Simulation summary

gas-phase EI fragmentation pathway YCl3(AsH3) + e⁻ → [YCl3]⁺ + AsH3 + 2e⁻; r2SCAN-D4//ωB97X-D3(BJ) (remark: not checked against measurements); thermochemical threshold energy at 0 K: 11.03 eV
gas-phase dissociative ionization e⁻ + AlCl3(NHMe2) → AlCl3 + HNMe2⁺ + 2 e⁻; PBE0-D3(BJ)//ωB97X-D3(BJ) (remark: not checked against measurements); thermochemical threshold energy at 0 K: 9.90 eV